Calculated properties

Formula; System; Functional; Remark; Result
loss of H⁺ from [Pd(OH)(H₂O)₃]⁺ to give [Pd(OH)₂(H₂O)₂] in water; -; PBE0-D3(BJ)/SMD//B3LYP-D4 with 12 explicit outer waters; "the same calculation in ωB97M-V/SMD missed its lab check; the method's mean absolute error on like measurements is 2.2 log units"; pKa at 25 °C 3.7
loss of H⁺ from [Ga(NO₃)(H₂O)₅]²⁺ to form [Ga(NO₃)(OH)(H₂O)₄]⁺ in aqueous solution; ligand, in any protonation state: nitrate; ωB97M-V/SMD//B3LYP-D4 with 12 explicit outer waters; "this method missed its lab check; the method's mean absolute error on like measurements is 1.6 log units"; "pKa at 25 °C 3.3; standard Gibbs energy of reaction at 25 °C 19.0 kJ/mol"
loss of H⁺ from [Mg(NH₃)(H₂O)₅]²⁺ to form [Mg(NH₃)(OH)(H₂O)₄]⁺ in aqueous solution; -; r2SCAN-D4/SMD//B3LYP-D4 with no outer waters and a literature proton hydration energy; "the same calculation in ωB97M-V/SMD missed its lab check; the method's mean absolute error on like measurements is 4.0 log units"; pKa at 25 °C 12.1
loss of H⁺ and H₂O from [In(C₄H₅O₆)(H₂O)₅]²⁺ to give [In(C₄H₄O₆)(H₂O)₄]⁺ in aqueous solution; ligand, in any protonation state: L-tartrate; PBE0-D3(BJ)/SMD//B3LYP-D4 with no outer waters and a literature proton hydration energy; "the same calculation in ωB97M-V/SMD missed its lab check; the method's mean absolute error on like measurements is 4.1 log units"; pKa at 25 °C -1.1
the aqueous equilibrium [Ga(C6H6O7)(H2O)4]⁺ ⇌ [Ga(C6H5O7)(H2O)3] + H2O + H⁺; ligand, in any protonation state: citrate; ωB97M-V/SMD//B3LYP-D4 with 12 explicit outer waters; "this method missed its lab check; the method's mean absolute error on like measurements is 1.6 log units"; "pKa at 25 °C 2.7; standard Gibbs energy of reaction at 25 °C 15.4 kJ/mol"
the aqueous equilibrium HP2O7³⁻ ⇌ P2O7⁴⁻ + H⁺; ligand, in any protonation state: pyrophosphate; r2SCAN-D4/SMD//B3LYP-D4 with 12 explicit outer waters; the method's mean absolute error on like measurements is 2.0 log units; pKa at 25 °C 7.9
[FeF₃(H₂O)₃] = [FeF₃(OH)(H₂O)₂]⁻ + H⁺ in aqueous solution; -; LC-ωPBE-D3(BJ)/SMD//B3LYP-D4 with no outer waters and a literature proton hydration energy; "the same calculation in ωB97M-V/SMD missed its lab check; the method's mean absolute error on like measurements is 4.1 log units"; pKa at 25 °C 7.9
loss of H⁺ from [Ru(CH₃N₅)(OH)(H₂O)₄]²⁺ to form [Ru(CH₃N₅)(OH)₂(H₂O)₃]⁺ in aqueous solution; ligand, in any protonation state: 5-aminotetrazolate; ωB97M-V/SMD//B3LYP-D4 with no outer waters and a literature proton hydration energy; "this method missed its lab check; the method's mean absolute error on like measurements is 4.1 log units"; "pKa at 25 °C -1.5; standard Gibbs energy of reaction at 25 °C -8.5 kJ/mol"
the aqueous equilibrium [Ce(H2O)8]³⁺ ⇌ [Ce(OH)(H2O)7]²⁺ + H⁺; -; ωB97M-V/SMD//B3LYP-D4 with no outer waters and a literature proton hydration energy; "this method missed its lab check; the method's mean absolute error on like measurements is 4.1 log units"; "pKa at 25 °C 6.8; standard Gibbs energy of reaction at 25 °C 39.0 kJ/mol"
H⁺ release from aqueous [Si(OH)₃(H₂O)₂]⁺ with elimination of H₂O to form dissolved [Si(OH)₄]; -; r2SCAN-D4/SMD//B3LYP-D4 with 12 explicit outer waters; "the same calculation in ωB97M-V/SMD missed its lab check; the method's mean absolute error on like measurements is 2.6 log units"; pKa at 25 °C -7.6
aqueous acid–base equilibrium C₆H₁₉N₄⁺ ⇌ H⁺ + C₆H₁₈N₄; ligand, in any protonation state: triethylenetetramine; r2SCAN-D4/SMD//B3LYP-D4 with 12 explicit outer waters; the method's mean absolute error on like measurements is 2.0 log units; pKa at 25 °C 8.6
loss of H⁺ from [FeF₂(H₂O)₄]⁺ to give [FeF₂(OH)(H₂O)₃] in water; -; r2SCAN-D4/SMD//B3LYP-D4 with no outer waters and a literature proton hydration energy; "the same calculation in ωB97M-V/SMD missed its lab check; the method's mean absolute error on like measurements is 4.0 log units"; pKa at 25 °C 2.6